| compound | space group | case | method | remark | result |
|---|---|---|---|---|---|
| rhombohedral KTlO2 | R-3m | - | MPB, on r²SCAN+rVV10 with the gap of HSE06 | - | least pitch of two waveguides at 1310 nm 1830 nm |
| orthorhombic MgSeO3 | Pnma | - | DFT-r2SCAN | - | density 4.42 g/cm³; energy above competing phases 37 meV/atom; cohesive energy 4.31 eV/atom |
| orthorhombic PbBi2Nb2O9 | Cmc2_1 | gap: HSE06, wavelength: 248, thickness: 500 | r²SCAN with independent particles and HSE06's gap, where absorption reaches 1 per μm | by direct transitions alone, 0.68 eV above the indirect gap | photon energy at which absorption reaches 1 per μm 4.35 eV |
| Nb2InC MAX phase | P63/mmc | - | DFT-r2SCAN | - | volume 16 Å³/atom |